## Al2InGaSe2S2 (Cm)
r²SCAN+D3(BJ) results
remark: doubtful: the cell and its end members may not have kept one structure
ΔH_mix relative to In3GaSe2S2 (Cm) and Al3GaSe2S2 (Cm): -7.173 meV atom⁻¹

## ordered Al0.25In0.5Ga0.25Se0.5S0.5 (Cm, No. 8)
TPSSh results
remark: doubtful: it includes the strain energy of another functional's geometry
ΔH_mix relative to In3GaSe2S2 (Cm) and Al3GaSe2S2 (Cm): -6.636 meV atom⁻¹